formula & space group & system & method & calculated band gap E$_{g}$ [eV] & experiment \\
\hline
BaMg$_{2}$Si$_{2}$ & I4/mmm & (100) surface, 6.9 Å slab & DFT-r2SCAN & 0.00 & - \\
PbCdSn2Se4 & Cccm & - & WC & 0.00 & - \\
Ag$_{3}$Au$_{2}$In$_{2}$ & C2/m & (001) surface, 13.1 Å slab & DFT-HSE06 & 0.00 & - \\
Ge$_{3}$Ni$_{2}$O$_{8}$ & C2/m & (110) surface, 4.9 Å slab & DFT-HSE06 & 3.54 & - \\
AlCs$_{6}$Sb$_{3}$ & P2$_{1}$/m & (010) surface, 12.9 Å slab & r2SCAN+rVV10 & 0.58 & - \\
AuTa$_{3}$ & P4/mmm & (110) surface, 7.1 Å slab & r2SCAN+rVV10 & 0.00 & bulk AuTa3 (A15, Pm-3n): band gap = 0 eV (a metal, no gap) \\
I$_{7}$Ta$_{3}$Te & P6$_{3}$mc & - & HISS+SOC & 1.37 & - \\
PtRu$_{5}$ & P-6m2 & - & OFR2 & 0.00 & - \\
CGe$_{3}$Si$_{5}$Sn & Cm & - & DFT-r2SCAN & 0.00 & - \\
LuPtSn & P-62m & (10-10) surface, 12.8 Å slab & DFT-HSE06 & 0.00 & - \\
Ni$_{5}$Pd & P-3m1 & - & r2SCAN+rVV10 & 0.00 & - \\
Fe$_{4}$Ga$_{4}$Y$_{3}$ & I-43m & (001) surface, 7.3 Å slab & HSE12 & 0.00 & - \\
PSSb$_{2}$Sc$_{4}$ & Cmmm & - & vdW-DF3-opt2 & 0.00 & - \\
ordered Cd$_{0.4}$Hg$_{0.6}$S$_{0.2}$Te$_{0.8}$ & Cm & (010) surface, 4.5 Å slab & r2SCAN+D4 & 1.85 & - \\
Sr3PdSn3Bi2 & - & (10-10) film, about 14 Å thick (on the ordered crystal's own axes), with Eu for the outermost Sr & DFT-HSE06 & 0.00 & - \\
N$_{3}$ScW & P2$_{1}$/m & (010) surface, 5.2 Å slab & DFT-HSE06 & 2.16 & - \\